- MoSiC2 (P3m1, no. 156): RPBE average DOS within approximately ±0.2 eV of the Fermi level 0.439 states/eV per atom
- ScGa5N6 (R3, no. 146): PBEsol0 calculated band gap 4.11 eV
- LiAgGeO3 (Pmm2): MACE-MPA-0 (machine-learned potential) atomic volume 13.8 Å3/atom
- Fe4ZrSr (F-43m, no. 216), P = 12 GPa: GGA-PBE a-axis lattice constant 7.037 Å, density 7.667 g/cm^3, mean distance to the closest neighbouring atom 2.623 Å, smallest first-neighbour distance of strontium 2.919 Å, distance from Sr to its farthest first-shell neighbor 3.047 Å, ΔV/V_0 -10.80 %
- Ti2MoNbSi4 (Pmm2, no. 25): PET-MAD-S 1.6 (machine-learned potential) (remark: doubtful: it relaxed to a cell whose proportions differ from the given one's by over 8%) bulk modulus 152 GPa
- HfCdCu2O4 (C2/m, no. 12), +2% biaxial strain parallel to (001): GGA-PBE a-axis lattice constant 12.07 Å, b-axis lattice constant 3.374 Å, cell length c 6.011 Å, density 6.741 g/cm^3, mean distance to the closest neighbouring atom 1.948 Å, smallest first-neighbour distance of hafnium 2.086 Å
- ZnSrSi3 (I4mm, no. 107), constrained to the SrAuSi3 lattice: PET-MAD-S 1.6 (machine-learned potential) lowest optical phonon frequency at Γ (imaginary shown as negative) 92.39 cm^-1
- Lu2Co3Ga9 (Cmcm): GGA-PBE magnetization M 0.00 Bohr magnetons per atom
- Sc3NiBC3 (Cm): SevenNet-0 (machine-learned potential) bulk modulus 148 GPa
- Ge3Hf3N8 (Pm, no. 6): PBE0@PBE calculated smallest valence-to-conduction band gap at the same k-point 3.289 eV
- Heusler AlCo2V: GGA-PBEsol atomic volume 11.5 Å3/atom
- Pb3HgSnS5 (I4mm), at 1 GPa: vdW-DF-cx atomic volume 24.7 Å3/atom